Calculated properties

r2SCAN meta-GGA gives Pt9In2Bi (P4/mmm) a modulus of rigidity (G) of 59 GPa and a Young's modulus E of 162 GPa.
r2SCAN meta-GGA gives V2Mo2C3 (C2/m) a modulus of rigidity (G) of 166 GPa and a Young's modulus E of 409 GPa.
r2SCAN meta-GGA gives Zn4BeS5 (I-4) a modulus of rigidity (G) of 41 GPa and a Young's modulus E of 105 GPa.
r2SCAN+U predicts that Sr16V12O39 (P1) has a modulus of rigidity (G) of 89 GPa and a Young's modulus E of 222 GPa.
r2SCAN+U predicts that Sr2CuO3 (Immm) has a modulus of rigidity (G) of 61 GPa and a Young's modulus E of 154 GPa.
r2SCAN meta-GGA gives W2As3 (C2/m) a modulus of rigidity (G) of 85 GPa and a Young's modulus E of 214 GPa.
r2SCAN meta-GGA gives SrNiSi3 (I4mm) a modulus of rigidity (G) of 62.8 GPa and a Young's modulus E of 155 GPa.
r2SCAN+U gives perovskite CaMoO3 a modulus of rigidity (G) of 86 GPa and a Young's modulus E of 222 GPa.